Computed values

| Formula | Symmetry | Method | Volume per atom [Å^3/atom] |
|---|---|---|---|
| W₃NiB₃ | Cmcm | r²SCAN+rVV10 | 10.2 |